Simulation summary

At the HSE06 hybrid DFT level, Bi3O (P63/mcm) (remark: doubtful) shows an electronic density of states near the Fermi level (within about 0.2 eV) of 0.285 states/eV per atom.